First-principles data

Q: What does HSE06 hybrid DFT give for the C–N complex (C$_\text{Ge}$–N$_\text{Ge}$) in diamond-cubic Ge (Fd$\bar{3}$m, No. 227) (at the measured lattice, charge -2, spin 1/2, about C1 symmetry, nucleus: Ge with 3 Ge at 2.49 to 2.54 Å, 3.22 Å from the atom with the most spin) (remark: probably depends on the cell's size; rough, as it's sensitive to the k-mesh; the isotropic part lacks core polarization)?
A: The principal ⁷³Ge hyperfine value (smallest in size) is -139 MHz, the principal ⁷³Ge hyperfine value (middle in size) is -141 MHz and the principal ⁷³Ge hyperfine value (largest in size) is -156 MHz.